Calculated properties

formula & space group & system & functional & theoretical energy band gap [eV] \\
\hline
ordered Al$_2$CS$_{0.5}$Se$_{0.5}$ & I$\bar{4}$ & [100]–[001] shear strain: +1.8% & DD-PBE0 & 2.38 \\
Na$_2$SrPbCl$_6$ & R3 & - & DSH & 6.95 \\